Formula; Space group; System; Method; Clamped-ion permittivity ε_∞ used for AMSET transport calculations
LuSc5Au6Sb8; I-4; temperature: 600, bands: hse06, carriers: electrons, doping: 19; perturbation theory (r2SCAN); 27.1
KPbLaSn2Te5; R3m; temperature: 600, bands: hse06, carriers: electrons, doping: 19; perturbation theory (r2SCAN); 13.0
marcasite-type ruthenium ditelluride; -; temperature: 900, bands: hse06, carriers: electrons, doping: 19; perturbation theory (r2SCAN); 17.7
Hg2CdZnS4; I-42m, no. 121; temperature: 600, bands: hse06, carriers: holes, doping: 19; perturbation theory (r2SCAN); 7.2
Ag3Au3Ge10P12; C2; -; perturbation theory (r2SCAN); 18.0
Ra2CaWO6; Fm-3m; temperature: 900, bands: hse06, carriers: electrons, doping: 19; perturbation theory (r2SCAN+U); 4.2
AcAs; Fm-3m, no. 225; temperature: 300, bands: hse06, carriers: electrons, doping: 19; perturbation theory (r2SCAN); 13.9
β-RuP4; P-1; temperature: 600, bands: hse06, carriers: holes, doping: 19; perturbation theory (r2SCAN); 15.4
NaMoO2; P-1; temperature: 900, bands: hse06, carriers: electrons, doping: 19; perturbation theory (r2SCAN); 8.2
ZrIBr; Pnnm, no. 58; temperature: 900, bands: hse06, carriers: holes, doping: 19; perturbation theory (r2SCAN); 10.0
Mg3BN3; P4/mmm; -; perturbation theory (r2SCAN); 4.7
RbCu2TaTe4; Ama2; temperature: 300, bands: hse06, carriers: electrons, doping: 19; perturbation theory (r2SCAN); 6.9
LaY3Rh3PtSbTe3; Amm2, no. 38; temperature: 600, bands: hse06, carriers: holes, doping: 19; perturbation theory (r2SCAN); 16.6
AgScTe2; P-421m; -; perturbation theory (r2SCAN); 13.0
BaCdPbP2; R-3m, no. 166; temperature: 600, bands: hse06, carriers: holes, doping: 19; perturbation theory (r2SCAN); 12.1
molybdenum trioxide; I23, no. 197; temperature: 900, bands: hse06, carriers: electrons, doping: 19; perturbation theory (r2SCAN); 5.3
TiPtSi; F-43m, no. 216; temperature: 900, bands: hse06, carriers: holes, doping: 19; perturbation theory (r2SCAN); 16.3
LiTl2ZnScTe4; R3m, no. 160; temperature: 600, bands: hse06, carriers: holes, doping: 19; perturbation theory (r2SCAN); 9.4